At the r2SCAN+rVV10 level, Rb3Ce2YTe6 (C2/m) shows an a-axis electron effective mass of 13 m_0 and an electron effective mass along [010] of 13 m_0.